Within DFT (PBE), antifluorite Rb2S is found to have an arithmetic mean of the Voigt and Reuss shear moduli of 7.54 GPa, an isotropic Young's modulus in the Voigt–Reuss–Hill (VRH) scheme of 19.51 GPa, an elastic stiffness constant C11 of 29.23 GPa, an elastic stiffness constant C12 of 8.95 GPa and an elastic stiffness constant C44 of 6.18 GPa. Within GFN1-xTB (tight binding), Nb is found to have an arithmetic mean of the Voigt and Reuss shear moduli of 33.68 GPa, an isotropic Young's modulus in the Voigt–Reuss–Hill (VRH) scheme of 90.97 GPa, an elastic stiffness constant C11 of 142.0 GPa, an elastic stiffness constant C12 of 80.96 GPa, an elastic stiffness constant C44 of 35.96 GPa and a Poisson's ratio (Voigt–Reuss–Hill average) of 0.350. In the lab, it shows a shear modulus of 37.5 GPa (bcc), a Young's modulus of 110 GPa (polycrystal, 293 K, cast niobium), a C11 of 246.5 GPa (bcc, single crystal, 300 K, adiabatic), a C12 of 134 GPa (single crystal, 298 K, adiabatic), a C44 of 28.73 GPa (bcc, single crystal, 300 K) and a Poisson's ratio of 0.397 (293 K, isotropic aggregate). ordered InP0.25As0.25Sb0.5 (space group P3m1, trigonal) was studied in PET-MAD-S 1.6 (machine-learned potential), where its arithmetic mean of the Voigt and Reuss shear moduli equals 23.83 GPa, its isotropic Young's modulus in the Voigt–Reuss–Hill (VRH) scheme equals 61.78 GPa, its elastic stiffness constant C11 equals 82.51 GPa, its elastic stiffness constant C12 equals 35.65 GPa, its elastic stiffness constant C13 equals 29.47 GPa and its elastic stiffness constant C33 equals 101.0 GPa. Within PET-MAD-S 1.6 (machine-learned potential), HfN2V (space group P-6m2, hexagonal) is found to have an arithmetic mean of the Voigt and Reuss shear moduli of 185.1 GPa, an isotropic Young's modulus in the Voigt–Reuss–Hill (VRH) scheme of 454.0 GPa, an elastic stiffness constant C11 of 525.5 GPa, an elastic stiffness constant C12 of 162.1 GPa, an elastic stiffness constant C13 of 117.9 GPa and an elastic stiffness constant C33 of 646.1 GPa.